First-principles data

[DFT-r2SCAN] LaIrPtGa5 [Imm2]: volume-specific absorption cross-section σ_abs/V of a small sphere in H₂O (400–700 nm) = 16 μm²/μm³, volume-specific absorption cross-section σ_abs/V of a small sphere in H₂O (700–1350 nm) = 5.2 μm²/μm³
[DFT-r2SCAN] perovskite LaErO3: C44 = 70.7 GPa, C55 = 72.1 GPa, C66 = 78.9 GPa